First-principles data

[HSE06] monoclinic HfO2 in P2_1/c, monoclinic, complex of a F-on-O substitution and a Lu-on-Hf substitution, charge -1, spin 1/2, on the O site with 3 Hf at a mean 2.08 Å, about C1 symmetry, nucleus: O with 4 Hf at 2.12 to 2.29 Å, 2.13 Å from the atom with the most spin: isotropic ¹⁷O HFCC = -4.24 MHz, anisotropic part b of the ¹⁷O hyperfine interaction (A∥ = a_iso + 2b) = -7.13 MHz, ¹⁷O quadrupolar coupling constant CQ = 0.38 MHz, η = 0.72, net spin within the atom's Voronoi cell = 0.090 electrons, PAW-sphere p spin population of the atom = 0.021 electrons